DFT results

Compound & Space group & System & Method & Remark & Energy relative to the Cm order with 58% unlike pairs [meV/atom] \\
\hline
Zn₃Hg₅Se₄Te₄ & Cm & ordered, space group P1, 58% unlike pairs & HSEsol & doubtful: it includes the strain energy of another functional's geometry & -0.058 \\